Simulation summary

With PET-OMAD-S (machine-learned potential), we obtain for BiInSb<sub>2</sub>Te<sub>6</sub> (Imm2) a formation energy of -0.1 eV per atom.

Calculations on LiTiPtAl (F-43m) with hybrid DFT (HSE06) yield a calculated band gap of 1.7 eV.